Computed values

PET-OMAD-S (machine-learned potential) gives sulvanite copper niobium selenide a polycrystalline P-wave velocity of 3.414 km/s, a polycrystalline shear wave velocity of 1.968 km/s and a Debye temperature from elastic constants of 232.8 K.